First-principles data

| Compound | Space group | System | Method | Remark | Defect formation enthalpy ΔH$_{f}$ [eV] |
|---|---|---|---|---|---|
| WPd12In3 | P4/mmm | neutral Pd vacancy (site 2 of 5), 32-atom cell, from the pure elements | DFT (r2SCAN) | - | 1.33 |
| TaW3Mo3N7 | Cm | neutral Mo vacancy (site 3 of 3), 42-atom cell, from the pure elements | hybrid DFT (HSE06) | doubtful: it includes the strain energy of another functional's geometry | -1.80 |